Calculated properties

At the optB88-vdW level, Na substituting for Ta in TaPd2 (space group Immm) (1 in 9) (remark: doubtful: it includes the strain energy of another functional's geometry) shows a substitutional energy of 1.9 eV. According to B1WC, the $\mathrm{Lu_{La}}$ defect in LiLa$_2$FeO$_6$ (space group R-3, No. 148) (1 out of 8) (remark: not the ground state) has a theoretical widest DOS gap near the Fermi level E$_F$ of 2.172 eV, a theoretical HOMO-LUMO gap of 2.172 eV, a net μ$_{spin}$ per cell of 12 Bohr magnetons and a max. atomic spin moment m$_s$ of 2.562 Bohr magnetons. According to HSE06+D3, a 2D sheet of ordered SnS$_{0.5}$Se$_{1.5}$ (space group Cm, No. 8) (N = 2 layers) has a theoretical E$_g$^dir of 1.689 eV. According to r2SCAN, Ti$_3$B$_4$(010) (space group Immm, No. 71) (slab thickness = 6.5 Å) has an average DOS within approximately ±0.2 eV of the Fermi level of 0.652 states/eV per atom. At the r2SCAN+rVV10 level, Ba substituting for Sr in Sr2CaZn3Sn4 (space group C222) (1 in 6) (remark: doubtful: it includes the strain energy of another functional's geometry) shows a substitutional energy of -0.3 eV. At the r2SCAN level, Pt$_7$Ag (space group Fm-3m, No. 225) shows an average DOS within approximately ±0.4 eV of the Fermi level of 1.118 states/eV per atom. At the r2SCAN level, PdAuSn (space group I4mm, No. 107) shows a lattice parameter a of 3.603 Å, a c lattice constant of 8.445 Å, a ρ of 12.79 g/cc, a mean distance to the closest neighbouring atom of 2.793 Å and a smallest interatomic separation of 2.775 Å. At the EV93 level, Li$_3$SbO$_4$ (space group P2/c, No. 13) shows a theoretical E$_g$^dir of 3.902 eV. At the r2SCAN+rVV10 level, Li substituting for Na in NaNiSO4F (space group C2/c) (1 in 4) (remark: not the ground state) shows a net μ$_{spin}$ per cell of 8 Bohr magnetons and a max. atomic spin moment m$_s$ of 1.731 Bohr magnetons. At the rev-vdW-DF2 level, RhMnSe$_4$ (space group P2/m, No. 10) shows a heat of formation of -0.4 eV per atom. According to r2SCAN, the neutral $\mathrm{Vac_{Co}}$ defect in Ta$_2$CoAl$_3$ (space group P6$_3$/mmc, No. 194) (36-atom simulation cell) has an avg. 1NN radial relaxation around the defect (+ outward, − inward) of -0.047 Å and a maximum change in position of a host atom of 0.067 Å. At the WC level, Cu$_6$ZnO$_8$ (space group I4/mmm, No. 139) shows an average DOS within approximately ±0.4 eV of the Fermi level of 0.465 states/eV per atom.